Simulation summary

Crystal; Space group; Case; Theory; Remark; Result
clean platinum (111) surface; -; "reaction RuCpEt(CO)2 → C9H9O2Ru* + H* (by C-H scission; RuCpEt(CO)2 = dicarbonyl(cyclopentadienyl)(ethyl)ruthenium), slab cell with a surface area of 1.07 nm²"; optB88-vdW//r2SCAN+rVV10; "r2SCAN+rVV10 missed its lab check on barriers; its electronic state is in doubt"; "activation barrier (from the adsorbed state) 0.76 eV; transition-state energy (relative to the separated reactants) -1.41 eV"
α-quartz GeO2; -; Li_i diffusion, path: the lowest for long-range travel along one line, charge +1; HSE06; not checked against measurements; "migration barrier 0.20 eV; migration volume (positive if pressure raises the barrier) 1.0 Å³; slope of the migration barrier with tensile biaxial strain in the (001) plane -9 meV/%; slope of the migration barrier with tensile strain under uniaxial stress along [100] (minimum over orientations) -11 meV/%; slope of the migration barrier with tensile strain under uniaxial stress along [100] (maximum over orientations) 12 meV/%"
gaseous InH(NMe2)2⁺; -; doublet, cation of: bis(dimethylamido)hydridoindium; ωB97X-D3(BJ); -; "Hirshfeld charge on the In atom 0.71 e; Hirshfeld charge on the lone H on the central In -0.06 e; least positive Hirshfeld charge on one dimethylamido ligand -0.05 e; most positive Hirshfeld charge on one dimethylamido ligand 0.40 e; Hirshfeld spin population on the In atom 0.01; Hirshfeld spin population on the lone H on the central In 0.00"
WC; No. 187; H_i diffusion; RPBE on rescaled r2SCAN geometries; not checked against measurements; "migration barrier for diffusion in three dimensions (without zero-point energy) 1.34 eV; migration barrier for diffusion in three dimensions (with zero-point energy from r2SCAN) 1.35 eV"
HF on 1L h-BN, free-standing; -; molecularly adsorbed at 0.74 per nm²; RPA+rSE@PBEsol//r2SCAN+rVV10; not checked against measurements; adsorption energy (negative if bound) -0.18 eV
P21/c monoclinic phase of ZrO2 with Lu dopants on 6.25% of cation sites and Nb co-dopants on 6.25%; -; fully relaxed, single Zr28Lu2Nb2O64 SQS; LDA; not checked against measurements; mean optical permittivity 5.37
formation of Ta(NH)* and HBr* from Ta(NH)Br* and H* on the nitrogen-terminated (10-11) facet of ε-TaN; -; -; r2SCAN+rVV10//rev-vdW-DF2; this method puts whole depositions too far uphill; reaction energy (each species adsorbed separately) 3.17 eV
low-density a-InGaZnO4 (ρ = 5.53 g/cm³); -; "O atom (bonded to 1 In, 1 Ga and 1 Zn; 2.63 Å from the defect) at interstitial H (charge -1; as H on metal; nearest metals Ga at 1.5 Å, Ga at 2.5 Å, Zn at 2.8 Å, Ga at 3.3 Å and Ga at 3.4 Å)"; LAK on r2SCAN geometries; "such values missed their lab check; a learned potential made the glass; usually not the lowest form at this charge; includes a lasting rearrangement of the glass"; quadrupole coupling C_Q of ¹⁷O 4.64 MHz
a-HfO2 (6.7 OH/nm²); -; inhibitor layer of diethyl disulfide (bound by Et2S2 → Et2S2*), slab cell with a surface area of 1.19 nm²; ωB97M-V//r2SCAN+rVV10; "r2SCAN+rVV10 missed its lab check on layers' densities and losses; one more molecule would fit; one patch of a glass that a learned potential made; this layer may not form"; "reaction energy per added molecule (from 0 to 0.8 per nm²) -1.33 eV; reaction energy per added molecule (from 0.8 to 1.7 per nm²) -0.69 eV"
reaction SiBr3I* → SiBr3* + I* on Si-terminated ZrSi2(021) (axes c < a < b); -; -; rev-vdW-DF2; "this method missed its lab check; the saddle is mainly another motion than the bond's breaking"; "activation barrier from the adsorbed reactant 0.07 eV; energy of the transition state relative to the gas-phase reactant -0.70 eV"
NbSi2; P6422; (10-11) surface, outer planes as cut: NbSi/Nb/NbSi/Si at depths of 0.0/0.6/1.2/1.7 Å; r2SCAN+rVV10//rev-vdW-DF2; not checked against measurements; surface energy (at mid-range chemical potentials) 2.90 J/m2
V_O defect in the Pt(111)–m-HfO2(010)–Pt(111) sandwich; -; interface 1, m-HfO2 side, 7.1 Å from the electrode's surface plane, site bonded to 3 Hf, 9.4×10¹³ /cm²; HSE06; "one site in one model; includes a wider rearrangement of the stack; a lone defect's would differ; includes a false magnetism of the electrode; far spins add noise; not checked against measurements"; "formation energy at the electrode's Fermi level (against O2 molecules) 4.91 eV; scavenging energy to move this site's O into the electrode (negative if favourable) (between the electrode's inner atoms) 6.07 eV; energy to move this site's O to the nearer interface (negative if favourable) 2.71 eV"
gas-phase EI fragmentation pathway GaO(OH) + e⁻ → Ga(OH) + O⁺ + 2e⁻; -; -; PBE0-D3(BJ)//ωB97X-D3(BJ); not checked against measurements; thermochemical threshold energy at 0 K 16.92 eV
the reaction Ti(N(CH3)2)2(NH2)Cl2* → Ti(N(CH3)2)2Cl2* + NH2* on N/Ti-terminated TiN(100); -; -; optB88-vdW//rev-vdW-DF2; this method puts whole depositions too far uphill; reaction energy (each species adsorbed separately) 0.34 eV
gaseous WHF2; -; name: difluorohydridotungsten; ωB97M-V//ωB97X-D3(BJ); "not checked against measurements; a ground state's spin is unsure"; "vertical ionization energy 8.70 eV; adiabatic ionization energy 8.21 eV; vertical electron affinity 0.90 eV; adiabatic electron affinity 1.19 eV; anion vertical detachment energy 1.67 eV"
adlayer of Cp on Si-terminated C54-TiSi2(111); -; lateral cell area: 1.82 nm²; RPBE//rev-vdW-DF2; not checked against measurements; "mean formation energy per adsorbate (0.6 per nm², against CH4(g) and H2(g)) 6.81 eV; mean formation energy per adsorbate (1.1 per nm², against CH4(g) and H2(g)) 6.84 eV; mean formation energy per adsorbate (2.2 per nm², against CH4(g) and H2(g)) 6.89 eV; mean formation energy per adsorbate (3.3 per nm², against CH4(g) and H2(g)) 7.10 eV; mean formation energy per adsorbate (3.9 per nm², against CH4(g) and H2(g)) 7.18 eV; mean formation energy per adsorbate (4.4 per nm², against CH4(g) and H2(g)) 7.26 eV"
[Ru(NH2OH)(OH)(H2O)4]⁺ in aqueous solution; -; "octahedral, singlet, ligand bound by 1 amine N, protonated at O on N; ligand, in any protonation state: hydroxylamine"; B3LYP-D4/C-PCM with no outer waters; -; "bond length from Ru to the ligand's amine N 2.068 Å; bond length from Ru to hydroxide 2.094 Å; shortest bond length from Ru to water 2.145 Å; longest bond length from Ru to water 2.197 Å"
Ru; No. 194; 1/3[1-100](0001) slip, in-plane biaxial strain of +2% (positive = tensile); r2SCAN; not checked against measurements; "unstable stacking fault energy (relaxed only along the normal) 1039 mJ/m²; fraction of the slip at the energy's maximum (relaxed only along the normal) 0.58; greatest restoring stress (relaxed only along the normal) 18.49 GPa; fault energy after the whole slip (relaxed only along the normal) 739 mJ/m²"
adsorbate-free Cu(111); -; "surface Cu atom (bonded to 9 Cu, and to I of the adsorbate; level with the adsorbate-free surface's top heavy atom; one of 6 alike) beside intact adsorbed ZrI4, adsorbate coverage of 1.14 per nm²"; RPBE ΔSCF on r2SCAN+rVV10 geometries; its lab check passed, but had no case like this; "core-level Cu 2p3/2 binding energy (from the Fermi level, calibrated to one measured line) 932.69 eV; core-level Cu 2p3/2 binding-energy shift (relative to the substrate's own line) -0.12 eV"
amorphous In-Zn oxide (In:Zn = 1:1); -; "O atom (bonded to 4 In; 3.95 Å from the defect) at interstitial H (charge -1; as a hydroxyl; nearest metals In at 2.6 Å, In at 2.6 Å, Zn at 2.7 Å, In at 2.7 Å and Zn at 2.7 Å)"; r2SCAN; "such values missed their lab check; a learned potential made the glass; the structure isn't a minimum in HSE06; it may ionize in a larger cell; metals trap two of the electrons, and in HSE06 such forms are almost never as stable as charge +1; includes a lasting rearrangement of the glass"; "quadrupole coupling C_Q of ¹⁷O 3.33 MHz; field-gradient asymmetry η 0.51"
a-Ta2O5 (4.7 OH/nm²); -; "reaction Ru(tmm)(CO)3 → Ru(tmm)(CO)2* + CO (Ru(tmm)(CO)3 = tricarbonyl(trimethylenemethane)ruthenium) at a full inhibitor layer of ethanol (bound by EtOH + OH* → C2H5O* + H2O; 4.7 per nm²), less one molecule per cell,, 1.27 nm² supercell, gas pressure 10 Pa"; transition-state theory on r2SCAN+rVV10; "not checked against measurements; a higher saddle may lie on the way; from a constrained structure, not a true saddle; one patch of a glass that a learned potential made; the constraint may raise the top; the slab has a lower form; with estimated vibrations"; "log10 of the prefactor of the reaction from the adsorbed state in s⁻¹ (250 °C) 12.8; log10 of the rate constant of the reaction from the adsorbed state in s⁻¹ (250 °C) -20.0"
borophosphosilicate glass with a 3:2:14 molar ratio of boron to phosphorus to silicon (model composition Si28B6P4O75); -; reaction P-O + H2O → P-OH + H-O of one molecule with one P-O bond, one bond selected for low product energy, r = 1.58 Å, CN(attacked P) = 4 O, CN(leaving O) = 1 P + 1 Si, angle at the leaving atom 122°; r2SCAN+rVV10; "this method missed its lab check on reaction energies; the glass is a bond-switching model; other bonds change too"; "free energy of reaction (each gas at 1 bar, 25 °C) -0.20 eV; free energy of reaction (each gas at 1 bar, 400 °C) 0.42 eV; free energy of reaction (each gas at 1 bar, 900 °C) 1.20 eV"
hydroxylated α-Al2O3(0001) (15.3 nm⁻² bridging OH) with 2.9 nm⁻² adsorbed HCl; -; reaction HCl(g) → HCl(surface, split or whole), A = 1.37 nm² per surface cell; (RPA+rSE)@PBEsol//r2SCAN+rVV10; not checked against measurements; mean reaction energy (from zero up to this coverage) -0.60 eV
adsorbate-free Rh(111); -; "surface Rh atom (bonded to H and 9 Rh; level with the adsorbate-free surface's top heavy atom; one of 2 alike) beside reacted SiH2I2 (split into SiH (on Rh), H (on Rh) and 2 × I (on Rh)), adsorbate coverage of 1.01 per nm²"; PBEsol ΔSCF on r2SCAN+rVV10 geometries; "its lab check passed, but had no case like this; other products may be lower"; "core-level Rh 3d5/2 binding energy (from the Fermi level, calibrated to one measured line) 306.73 eV; core-level Rh 3d5/2 binding-energy shift (relative to the substrate's own line) -0.49 eV"
amorphous 3:1:2 indium-gallium-zinc oxide; -; "O atom (bonded to 1 In, 1 Ga and 2 Zn; to 2 In and 2 Zn without the defect; 3.64 Å from the defect) at an O vacancy holding two H (charge 0; as two H on metals; the missing O was bonded to 2 In and 1 Ga; nearest metals In at 1.8 Å, Ga at 2.1 Å, In at 2.4 Å, Ga at 3.1 Å and Zn at 3.4 Å)"; LAK on r2SCAN geometries; "such values missed their lab check; a learned potential made the glass; includes a lasting rearrangement of the glass"; quadrupole coupling C_Q of ¹⁷O 2.78 MHz
bare CoSi2(111), ending in a Si-Co-Si trilayer; -; "O atom (in OH; bonded to H, and to Si of the surface) of reacted acetic acid (split into C2H3O (on Co and Si) and OH (on Si)), coverage 0.91 per nm²"; r2SCAN ΔSCF on r2SCAN+rVV10 geometries; "its lab check passed, but had no case like this; other products may be lower"; core-level O 1s binding energy (from the Fermi level, calibrated to one measured line) 531.22 eV
zb-ZnO:Na,Ga with Na on 25% and Ga on 25% of cation sites; -; fully relaxed, single Zn24Na12Ga12O48 SQS; r2SCAN+rVV10; -; "effective coordination number of O 3.4; mean bond length of O 1.946 Å"
4-layer stack of MoSi2N4 in AbBcBbA BcCaCcB CaAbAaC AbBcBbA stacking; -; site order: bottom to top, uppercase = anion; optB86b-vdW; not checked against measurements; "lattice constant (fixed at the lone layer's) 2.903 Å; interlayer binding energy (per interface) 26.88 meV/Å²; electrostatic potential step (vacuum above minus below) 414.0 mV; out-of-plane 2D polarization (positive upward) 3.666 pC/m"
Si(111), with one H on each top Si atom; -; O atom (bonded to 2 Si of the surface) of reacted N2O (split into N2 (with no bond to the surface) and O (on Si)), coverage 0.87 per nm²; PBEsol ΔSCF on r2SCAN+rVV10 geometries; other products may be lower; core-level O 1s binding energy (from the vacuum level of the adsorbate-free surface, calibrated to one measured line) 535.86 eV
hydroxylated β-Ga2O3(010) surface with 5.8 terminal and 5.8 bridging OH groups per nm²; -; "C atom (in C9H24HfN3; bonded to 3 H and C; one of 3 alike) of the adsorbed product of the step O-H* + Hf(NEtMe)4 → O-Hf(NEtMe)3* + HNEtMe, adsorbate coverage of 0.73 per nm²"; PBEsol ΔSCF on r2SCAN+rVV10 geometries; "not checked against measurements; the product may have lower forms"; core-level C 1s binding-energy shift (relative to C bonded to 3 H and C in gaseous Hf(NEtMe)4) -0.81 eV
splitting of a free [LiBr]2 molecule into two separate LiBr monomers; -; -; ωB97M-V//ωB97X-D3(BJ); not checked against measurements; bond dissociation energy at 0 K 2.03 eV
3C-SiC; -; Au interstitial (Au_i), defect charge +1, concentration 1e20 cm⁻³, carrier-phonon scattering not included; HSE06 (partly with r2SCAN force constants) + T-matrix and Boltzmann transport; "the same calculation in r2SCAN missed its lab check on dopants that give free carriers; the defect's scattering is probably a little low; from a small supercell, whose images affect the defect strongly"; lattice thermal conductivity at 300 K (with only the defect's force-constant change, as if it had no mass) 276 W/(m K)